Simulation summary

hexagonal cadmium sulfide | PBE+D3+SOC (remark: doubtful: it includes the strain energy of another functional's geometry) | energy difference ΔE with respect to the zincblende phase -0.44 meV atom⁻¹